According to r²SCAN ΔSCF on r²SCAN+rVV10 geometries, an O atom (in O4Ru; bonded to Ru) of reacted RuO4 (inserted into a surface bond) on Ge(100)-(2×1), with one Cl on each dimer atom (coverage 0.78 per nm²) (remark: not checked against measurements; other products may be lower) has an initial-state part of the O 1s shift (relative to O bonded to Ru in gaseous RuO4) of -0.03 eV.
At the r2SCAN level, an O atom (bonded to 3 Ga; 2.23 Å from the defect) at an O vacancy holding one H (charge +1; as H on metal; the missing O was bonded to 1 In and 2 Ga; nearest metals Ga at 1.7 Å, In at 2.1 Å, Ga at 2.3 Å, Ga at 3.2 Å and Ga at 3.4 Å) in amorphous In-Ga-O with In:Ga = 1:5 (remark: such values missed their lab check; a learned potential made the glass) shows a quadrupole coupling C_Q of ¹⁷O of 5.53 MHz and a field-gradient asymmetry η of 0.09.
At the r²SCAN+rVV10 on rescaled rev-vdW-DF2 geometries level, substitutional Rh at the Mo site 2.4 Å below the Si-terminated (10-11) surface of hexagonal MoSi2 (remark: the same calculation in rev-vdW-DF2 missed its lab check on pure metals) shows a substitution energy (Rh taken from solid Rh, Mo returned to solid Mo) of -0.28 eV and a segregation energy (from the like site 4.6 Å deep, negative if this site is favored) of -0.67 eV.
According to HISS, In on Hf's site near the interface of amorphous HfO2 on amorphous InGaZn4O7 (0.6 Å into the amorphous HfO2 from interface 2, at a site bonded to 7 O) (remark: one site in one model; a metastable level in HSE06; not converged with the cell's size; the same calculation in HSE06 missed its lab check) has a transition level above valence band of amorphous InGaZn4O7 (0/-1) of 1.33 eV.
At the r²SCAN+rVV10 level, atomic N adsorbed on fluorinated wurtzite ZnO(0001), with 5.6 bridging F per nm² (coverage 0.92 per nm²) (remark: the slab has an unscreened polarization field; a bond of the surface opens) shows a shortest bond from adsorbate N to surface Zn of 1.92 Å and a shortest bond from adsorbate N to surface O of 1.39 Å.
According to HSE06, Ba/Nb co-substituted HfO2 (monoclinic, P21/c) with cation fractions of 6.25% and 12.5%, respectively (stress-free, one quasi-random Hf26Nb4Ba2O64 cell) (remark: not checked against measurements) has a shortest edge of the pseudocubic cell of 5.149 Å, a middle edge of the pseudocubic cell of 5.197 Å and a longest edge of the pseudocubic cell of 5.417 Å.
At the RPBE level, a single Bi adatom at a close-packed step of fcc Co(100) (remark: the same calculation in r2SCAN+rVV10 missed its lab check on metal adatoms) shows an adsorption energy at the step's foot, from the free atom (negative if bound) of -3.579 eV.
According to HSE06 on r²SCAN geometries, an O atom (bonded to 3 In; 2.69 Å from the defect) at interstitial H (charge +1; as a hydroxyl; nearest metals In at 2.4 Å, In at 2.6 Å, In at 2.7 Å, In at 2.8 Å and In at 3.1 Å) in amorphous In-Ga-Zn oxide (In:Ga:Zn = 10:1:1) (remark: such values missed their lab check; a learned potential made the glass) has a quadrupole coupling C_Q of ¹⁷O of 4.66 MHz.